| crystal | space group | system | functional | remark | result |
|---|---|---|---|---|---|
| GaIn3N4 | Pc | - | r2SCAN | - | hole mass (harmonic mean over directions) 0.155 m_e |
| HfO6Sr2Ti | Amm2 | +1.2% shear strain between [001] and [100] | PBE | doubtful | hole mass (harmonic mean over directions) 1.361 m_e |
| In3AlGa2N6 | P31m | +3% uniaxial strain along [0001] | PBE | - | hole mass (harmonic mean over directions) 0.218 m_e |
| AlInN4Y2 | P-4m2 | - | LDA | doubtful: the gap is so narrow that the bands may be inverted | hole mass (harmonic mean over directions) 2.398 m_e |
| AuCuO2Rb2 | C2/m | - | r2SCAN | doubtful | hole mass (harmonic mean over directions) 0.591 m_e |
| GeO4Si | Imm2 | at 7.5 GPa | r2SCAN | doubtful | hole mass (harmonic mean over directions) 1.962 m_e |
| Cd2HgS3 | I-4m2 | - | PBEsol | - | hole mass (harmonic mean over directions) 0.157 m_e |
| cubic BaO3Zr | - | - | PW91 | doubtful | hole mass (harmonic mean over directions) 1.291 m_e |
| Sr3BAsO3 | P63/mmc | - | r²SCAN+D3(BJ)-ATM | doubtful | hole mass (harmonic mean over directions) 1.166 m_e |
| Mg5O6Zn | C2/m | - | PBE | - | hole mass (harmonic mean over directions) 1.711 m_e |
| Al3GaIn2N6 | P3m1 | - | rSCAN | doubtful | hole mass (harmonic mean over directions) 0.807 m_e |
| MoSe8W3 | Imm2 | +1% biaxial strain in the (001) plane | GFN1-xTB (tight binding) | - | hole mass (harmonic mean over directions) 0.862 m_e; energy relative to the unstrained cell 1.489 meV/atom; mean in-plane stress, positive in tension 1.208 GPa |
| InO8Si2V | I-4m2 | - | PBEsol | - | hole mass (harmonic mean over directions) 2.125 m_e |
| In2GeSiO7 | Cm | +3.6% biaxial strain in the (001) plane | PBEsol | doubtful | hole mass (harmonic mean over directions) 7.468 m_e |
| lithium formate monohydrate (LiCH3O3) | - | -1% biaxial strain in the (001) plane | optB88-vdW | doubtful | hole mass (harmonic mean over directions) 5.047 m_e |
| GaInS2 | P-6m2 | - | vdW-DF-cx | - | hole mass (harmonic mean over directions) 0.319 m_e; shear modulus (Hill average) 19.97 GPa; Young's modulus (Hill average) 50.42 GPa; elastic constant C11 88.28 GPa; elastic constant C12 28.19 GPa |
| C4Sn3Zr | P-43m | - | LDA | - | hole mass (harmonic mean over directions) 0.709 m_e |
| CsPbBrCl2 | P4/mmm | -1% biaxial strain in the (100) plane | r2SCAN | - | hole mass (harmonic mean over directions) 0.189 m_e; energy relative to the unstrained cell 1.743 meV/atom; mean in-plane stress, positive in tension -0.636 GPa |
| Al2Ga2O8Sn | C2/m | - | vdW-DF2 | - | hole mass (harmonic mean over directions) 3.056 m_e |
| AlAsBSb | R3m | - | r²SCAN+D3(BJ) | - | hole mass (harmonic mean over directions) 0.222 m_e |
| Sc2GaAlO6 | P-6m2 | -3.6% biaxial strain in the (0001) plane, other dimensions held | PBEsol | - | hole mass (harmonic mean over directions) 1.176 m_e; mean in-plane stress, positive in tension -20.56 GPa |
| CsORb | F-43m | -1.5% biaxial strain in the (001) plane | PBE | doubtful | hole mass (harmonic mean over directions) 2.261 m_e |
| AlGa2N4Sc | P3m1 | +1.2% biaxial strain in the (0001) plane | PBE | - | hole mass (harmonic mean over directions) 0.662 m_e; energy relative to the unstrained cell 3.410 meV/atom; mean in-plane stress, positive in tension 3.779 GPa |
| LuO3Y | P3m1 | - | PBEsol | doubtful | hole mass (harmonic mean over directions) 0.800 m_e |